Calculated properties

DD-RSH-CAM run on K2LuGaO4 (potassium lutetium gallium oxide) (P2/m, #10), using the K2LuInO4 cell parameters finished: calculated bandgap = 5.30 eV
hybrid DFT (HSE06) run on SrAgLiGe2 (strontium silver lithium germanide) (I-4m2, #119), using the SrAgCuGe2 cell parameters finished: wavenumber of the lowest-lying optical phonon at the Brillouin zone centre (negative if imaginary) = 80.92 1/cm
SOGGA11 run on Ca4NPTe (Cmcm, #63) finished: average electron effective mass = 0.33 m_e
DFT (PBEsol) run on CsRb2KAu2Bi2 (Pm) finished: transverse acoustic velocity vT in polycrystalline form = 0.965 km/s, Debye temperature from elastic constants = 95.54 K
rev-vdW-DF2 run on RhCuTe4 (P2/m), +0.8% uniaxial strain along [100] finished: DOS near EF (about ±0.2 eV) = 0.304 states/eV per atom
DFT (PBEsol) run on ordered In0.2Al0.8Sb (I-4, #82) finished: formation energy per atom = -0.10 eV atom⁻¹
revTPSS run on NbW4TiC6 (niobium tungsten titanium carbide) (P-6m2, #187) finished: net magnetization = 0.04 μB per atom
DFT (PBEsol) run on MgCaO2 (magnesium calcium oxide) (Pmmn, #59) finished: formation energy per atom = -2.85 eV atom⁻¹
DFT (PBEsol) run on MgZn2O3 (magnesium zinc oxide) (I-4m2, #119) finished: V/N = 11.8 Å³/atom
PET-OMat-S (machine-learned potential) run on Ti2CuAl3 intermetallic (Pm, #6) finished: formation energy per atom = -0.24 eV atom⁻¹
rVV10 run on AlGaSnI6 (aluminum gallium tin iodide) (R3, #146), +1% axial strain in the [1-100] direction finished: wavenumber of the lowest-lying optical phonon at the Brillouin zone centre (negative if imaginary) = 26.05 1/cm
hybrid DFT (HSE06) run on MnAu2 (I4/mmm), on the lattice of TiAu2 finished: net magnetization = 1.44 μB per atom [experiment: unstrained MnAu2 (tetragonal, I4/mmm): saturation moment per atom 1.16 μB (in a saturating field, field-induced ferromagnetic state, extrapolated to infinite field and 0 K, magnetization)]
optB88-vdW run on fluorite-type SrCl2 (Fm-3m) (remark: without LO-TO splitting) finished: top zone-centre optical mode = 187 1/cm
hybrid DFT (HSE06) run on LaY2CuO6 (lanthanum yttrium copper oxide) (Pm, #6) finished: calculated bandgap = 2.22 eV
r²SCAN+rVV10 run on Cs2KRhH6 (cesium potassium rhodium hydride) (Fm-3m, #225) finished: formation energy per atom = -0.41 eV atom⁻¹
DFT (r2SCAN) run on Zr2SnN (R3m) finished: DOS near EF (about ±0.2 eV) = 0.370 states/eV per atom, avg. Fermi velocity vF = 6.483 10⁵ m/s, free-carrier plasma energy averaged over all directions = 5.073 eV, ωp (basal plane) = 5.812 eV, unscreened plasma frequency along c = 3.108 eV, product of resistivity and electron mean free path, averaged over directions = 13.71 10⁻¹⁶ Ω m²